* CH3COOH* on bare IrO2(110), adsorbed as the whole molecule, 0.83 per square nanometre: r²SCAN+rVV10 (remark: this method missed its lab check; the thin slab distorts; at best metastable, as a reacted form is lower in r2SCAN+rVV10) adsorption energy (negative if bound) -2.11 eV
* ZrC in Fm-3m, substitutional magnesium on the zirconium site: PBEsol on r²SCAN geometries (remark: not checked against measurements) solution energy (against bulk Mg and bulk Zr) 4.69 eV
* hydroxylated m-HfO2(-111) surface with 2.3 nm⁻² terminal and 2.3 nm⁻² bridging OH, reaction O-H* + O-Mg(OH)* → (O)2Mg* + H2O (condensation; following O-H* + MgCp2 → O-Mg(C5H5)* + CpH and then O-Mg(C5H5)* + H2O → O-Mg(OH)* + CpH; the grafted Mg is bonded to two O and one OH of the surface), calculated in a cell of 1.31 square nanometers: rev-vdW-DF2//r²SCAN+rVV10 (remark: not checked against measurements) activation barrier 1.29 eV, reverse barrier (from the adsorbed products) 0.03 eV, overall barrier (largest rise from any state to a later one, desorption included) 2.48 eV
* first intermediate of Sc–O bond scission in ScCl2(H2O)-OSc(OH)2(H2O) (Sc2O3 cluster model) by H3PO4 in water, 3 further explicit waters, etchant at 1 mol/L, a path on which the metal first binds the new group; at this point: with the bond whole and a new group other than water on the metal: B3LYP-D4/C-PCM Sc-O distance (bond to the leaving group) 2.066 Å
* B-site-doped BAs (F-43m) with 5.7×10²⁰ Be atoms per cm³ (1.56% of that sublattice), neutral dopants on a regular lattice, r2SCAN cell of the dopant-free crystal, SOC off: TASK on r²SCAN geometries (remark: the same calculation in HSE06 missed its lab check) calculated change in the band gap (undoped host with as many holes in jellium) 0.010 eV, optical effective mass (undoped host with as many holes in jellium) 0.292 m_e, unscreened plasma energy (undoped host with as many holes in jellium) 1.64 eV
* bixbyite In2O3 in Ia-3, substitutional ruthenium on the indium site, indium site having 6 oxygen neighbours, mean distance 2.18 Å, excess of spin-up over spin-down worth 3 μB at charge +2 and 2 μB at charge +1: HSE06 (remark: such barriers missed their lab check, and real ones can be far lower) classical capture barrier from the configuration-coordinate curves (electron capture at charge +2) 0.12 eV, Marcus capture barrier (electron capture at charge +2) 0.11 eV
* near-interface Ga vacancy in a pseudomorphic Al0.25Ga0.75N/GaN(0001) heterostructure, interface 2: N-polar GaN(000-1) in contact with Al0.25Ga0.75N, site 6.1 Å into Al0.25Ga0.75N with 4 N neighbours: HISS (remark: one site in one model; the defect moves or rebonds away from this site; includes a wider rearrangement of the stack; a broken-symmetry spin state; the same calculation in HSE06 missed its lab check) effective correlation energy U (charge +1) 1.06 eV
* clean Al(111) single-crystal surface, ordered monolayer of the phosphonic acid C4H11O3P (R-PO(OH)2 → RPO3* + H2, R = butyl), surface density 4.84 molecules per nm², 1 in each cell: rev-vdW-DF2 (remark: not checked against measurements) work function of the uncoated surface 4.30 eV